Calculated properties

crystal, space group, system, functional, work function [eV], lab value
Zr2N, "P42/mnm, No. 136", (221) surface, DFT (PBEsol), 3.22, -
ZnSc8Hf6N15, "C2/m, No. 12", (10-2) surface, DFT (PBEsol), 2.35, -
YBC5, Amm2, (100) surface, r2SCAN meta-GGA, 3.36, -
Mo6IrGe, "Pm-3, No. 200", (201) surface, r2SCAN meta-GGA, 4.35, -
D88 Ti5Si3, -, (0001) surface, r2SCAN meta-GGA, 3.18, Ti5Si3 (P63/mcm): work function = 3.71 eV
AuCd-type MoIr, -, (101) surface, r2SCAN meta-GGA, 4.42, -
Cr2BeSi3, "P3112, No. 151", (11-22) surface, r2SCAN meta-GGA, 4.53, -
L10 NiPt, -, (001) surface, r2SCAN meta-GGA, 4.24, -
HfS, "P63/mmc, No. 194", (10-11) surface, r2SCAN meta-GGA, 3.91, -
Ta2As, "Pnnm, No. 58", (100) surface, r2SCAN+rVV10, 4.39, -
Ta2Os4ZnSn, "P4/mmm, No. 123", (113) surface, r2SCAN meta-GGA, 4.41, -
DyTaN2, "P63/mmc, No. 194", (0001) surface, r2SCAN meta-GGA, 3.50, -
CaY2S3, "C2/m, No. 12", (131) surface, r2SCAN meta-GGA, 2.02, -
W5B2C4, "P63/mmc, No. 194", (10-11) surface, r2SCAN meta-GGA, 5.08, -
Ni3Si, "Pm-3m, No. 221", "(221) surface, no spin", r2SCAN meta-GGA, 4.72, -
Li3Al, "Pm-3m, No. 221", (211) surface, r2SCAN meta-GGA, 2.72, -
WMo2Tc3Al, P4/mmm, (107) surface, r2SCAN meta-GGA, 4.74, -
ZrCdTl6, "P4/mmm, No. 123", (001) surface, r2SCAN meta-GGA, 3.58, -
Sr4La5C18, P4/mmm, (110) surface, r2SCAN meta-GGA, 2.31, -
Lu5Ir3, "P63/mcm, No. 193", (0001) surface, r2SCAN meta-GGA, 3.12, -
BiSc2O2, "I4/mmm, No. 139", (102) surface, r2SCAN meta-GGA, 3.61, -
Nb6IrSi, "Pm-3, No. 200", (211) surface, r2SCAN meta-GGA, 3.98, -
V2Be3Zn, "P63/mmc, No. 194", (11-20) surface, DFT (PBEsol), 4.83, -
YZn3, "Pnma, No. 62", (211) surface, r2SCAN meta-GGA, 3.80, -